RPBE//rev-vdW-DF2 run on surface reaction CH3CH2OH_ads → CH2CH2OH_ads + H_ads on Mo(110) with 4.5 × 10¹⁴ cm⁻² of preadsorbed N(CH3)2, lateral cell area: 1.12 nm² (remark: the layer rearranges into a higher form than its reference, and a lower one may exist) finished: E_a,rev (from separately adsorbed products) = 0.73 eV, transition-state energy relative to the gas-phase reactant = 1.73 eV